DFT results

Q: What does GLLB-SC give for Ge2SiN4 [Pm, no. 6] (ε_[010] = +2%, uniaxial)?
A: The theoretical smallest direct gap is 4.873 eV.